Simulation summary

Crystal; Theory; r(Al···N) of the scissile bond in the transition structure [Å]; ν‡ (magnitude of the imaginary frequency, fixed slab) [cm-1]; Bader charge on the adsorbate in the transition state (net) [e]; Zero-point vibrational energy correction to the forward reaction barrier [eV]
AlH(N(CH3)2)* → AlH* + N(CH3)2* on Al/Rh-terminated RhAl(110); rev-vdW-DF2; 2.65; 143; 0.40; -0.02